First-principles data

crystal & system & functional & remark & result \\
\hline
gaseous AlCl(AsH3) & name: (arsine)chloroaluminium & CCSD(T)//ωB97X-D3(BJ) & not checked against measurements & vertical ionisation energy (VIE) 8.54 eV; adiabatic ionisation energy 7.72 eV; adiabatic EA 0.22 eV; vertical detachment energy (VDE) of the anion 0.54 eV \\
gaseous GeH(OH) & name: hydrido(hydroxo)germanium & r2SCAN-D4//ωB97X-D3(BJ) & not checked against measurements & vertical ionisation energy (VIE) 9.18 eV; adiabatic ionisation energy 8.90 eV; EA_v 0.54 eV; adiabatic EA 0.71 eV; vertical detachment energy (VDE) of the anion 0.77 eV \\
gaseous 1-C4H8 & name: 1-butene & ωB97M-V//ωB97X-D3(BJ) & - & vertical ionisation energy (VIE) 9.67 eV; adiabatic ionisation energy 9.29 eV \\
gaseous SiFClI & name: chlorofluoroiodosilyl radical & B2GP-PLYP-D3(BJ)//ωB97X-D3(BJ) & not checked against measurements & vertical ionisation energy (VIE) 8.89 eV; EA_v 1.92 eV; adiabatic EA 2.90 eV; vertical detachment energy (VDE) of the anion 3.56 eV \\
gaseous WF3Cl & name: chlorotrifluorotungsten & PBE0-D3(BJ)//ωB97X-D3(BJ) & not checked against measurements; a ground state's spin is unsure & vertical ionisation energy (VIE) 9.29 eV; adiabatic ionisation energy 8.37 eV; EA_v 1.74 eV; adiabatic EA 2.28 eV \\
gaseous BH3(PH3) & name: trihydrido(phosphine)boron & CCSD(T)//ωB97X-D3(BJ) & not checked against measurements & vertical ionisation energy (VIE) 11.26 eV; adiabatic ionisation energy 9.53 eV \\
gaseous TeH(CF3) & name: hydrido(trifluoromethyl)tellurium & ωB97M-V//ωB97X-D3(BJ) & not checked against measurements & vertical ionisation energy (VIE) 9.37 eV; adiabatic ionisation energy 9.22 eV; adiabatic EA 0.65 eV; vertical detachment energy (VDE) of the anion 1.92 eV \\
gaseous ZnCl2(OH2) & name: aquadichlorozinc & CCSD(T)//ωB97X-D3(BJ) & not checked against measurements & vertical ionisation energy (VIE) 11.11 eV; adiabatic ionisation energy 10.49 eV; EA_v 0.27 eV; adiabatic EA (anion relaxes to weakly associated fragments) 0.91 eV; vertical electron detachment energy of the weakly bound anionic fragment complex 2.82 eV \\